Calculated properties

transition-state theory on HSE06-D3(BJ)//r²SCAN+rVV10 run on amorphous SiO2 surface with an OH density of 4.1 nm⁻², trimethylaluminium adsorbed on a full inhibitor layer of acetic acid (bound by AcOH + OH* → C2H3O2* + H2O; 3.4 per nm²), less one molecule per cell,, 1.45 nm² cell, gas at 10 Pa (remark: not checked against measurements; one patch of a glass that a learned potential made; the slab has a lower form; with estimated vibrations) finished: log10 of the equilibrium fractional coverage by the intact molecule at 250 °C, ignoring reactions = -4.1
PBEsol ΔSCF on r²SCAN+rVV10 geometries run on OH-terminated amorphous Al2O3 (7.2 OH nm⁻²), Si atom (bonded to 3 H and N) of intact adsorbed SiH3(NEt2), coverage 0.90 per nm² (remark: its lab check passed, but had no case like this; one small patch, and a learned potential made the glass; the surface is metastable, as it has a lower form) finished: Si 2p3/2 BE (vs. E_vac of the adsorbate-free surface, one-point calibration to experiment) = 106.65 eV
ωB97M-V//ωB97X-D3(BJ) run on gas-phase dissociative electron attachment e⁻ + SiEt(OMe)2 → SiEt(OMe) + OCH3⁻ (remark: not checked against measurements) finished: thermochemical threshold at 0 K = 1.71 eV
RPBE//rev-vdW-DF2 run on elementary step SiICH3* → SiCH3* + I* on Si-terminated MoSi2(10-11) (hexagonal phase) finished: barrier height from the adsorbed reactant to the transition state = 0.22 eV